DFT results

r2SCAN+rVV10 gives Sr2Pd2Si [C2/c] an elongation of the Wulff shape of 1.13, a Wulff shape flatness of 1.02, a surface area fraction of the dominant form on the equilibrium crystal shape of 22 %, a weighted surface energy of the Wulff shape of 0.87 J/m2, a formation energy at a particle size of 5 nm of -0.531 eV atom⁻¹ and a sphericity Ψ of the equilibrium particle shape of 0.95. HSE06 gives Pb3TiO5 [Pnma, orthorhombic] a theoretical minimum vertical gap between the valence and conduction bands of 2.98 eV. HSE06 gives Mg4ZnSe5 [Cmc21, orthorhombic] a theoretical minimum vertical gap between the valence and conduction bands of 3.38 eV. r2SCAN predicts that SrGaP [P4/nmm] has a net magnetization of 0.00 Bohr magnetons per atom. r2SCAN gives Ga2Si2O7 [C2/c] (element: Si) an avg. screening shift (Si 2p3/2) of 2.31 eV. r2SCAN predicts that the (001) surface plane of BaCa2Si3O9 [P-1, triclinic] has a surface energy γ of 0.42 J/m2. r2SCAN+U predicts that Nb8Mo7SbO32 [Fmmm, orthorhombic] (remark: the magnetic order is undecided) has a net magnetization of 0.06 Bohr magnetons per atom. HSE06 gives Cd3SiO5 [P4/nmm] a theoretical minimum vertical gap between the valence and conduction bands of 2.52 eV and a theoretical electronic band gap Eg with SOC included of 2.51 eV.